First-principles data

a Si dangling bond (two O neighbors and one Si neighbor) near the interface between SiO2 and Si0.75Ge0.25(110) pseudomorphically strained to Si (1.4 Å into the amorphous SiO2 from interface 1, total charge 0, reaction: Si-H + H′2 → Si-H′ + HH′) was studied in HISS (remark: one path at one site in one model; the same calculation in HSE06 missed its lab check), where its E_TS − E_IS equals 2.18 eV, its activation energy for the reverse reaction, E_a,r equals 2.57 eV and its energy of the final state relative to the initial state equals -0.39 eV.
Within r²SCAN, Si-doped InGaZnO4 (R3m, 11.1% of In sites substituted, 1.4×10²¹ cm⁻³) (crystal with Ga and Zn in separate layers, periodic array of neutral dopants, at the undoped r2SCAN lattice) (remark: not checked against measurements) is found to have an average relative change in lattice parameter for an unconstrained cell of -0.458 %, a fractional change in the c lattice constant if the supercell were relaxed of -0.020 %, a fractional change in lattice spacing normal to c if the supercell were relaxed of -0.677 %, a (Δa/a)/N_dopant of -3.36 Å3 and a calculated bandgap shift caused solely by the dopants' lattice strain of 0.042 eV.
a single gas-phase pair of neutral Nb and Bi atoms (lowest electronic state found, relative to the separate atoms) was studied in scalar-relativistic PBE0 (remark: not checked against measurements), where its E_int at R = 0.4 Å equals 7788.2 eV, its E_int at R = 0.45 Å equals 5450.8 eV, its E_int at R = 0.5 Å equals 3916.0 eV, its E_int at R = 0.6 Å equals 2172.0 eV, its E_int at R = 0.7 Å equals 1273.9 eV and its E_int at R = 0.8 Å equals 762.4 eV.
Within r²SCAN, an In atom (bonded to 4 O at 1.98 to 2.12 Å) in non-crystalline In-Ga oxide of metal composition In:Ga = 3:1 (defect-free, quenched sample 2) (remark: such values missed their lab check, which had only other elements; a learned potential made the glass) is found to have a ¹¹⁵In C_Q of -331 MHz and a η (EFG) of 0.23.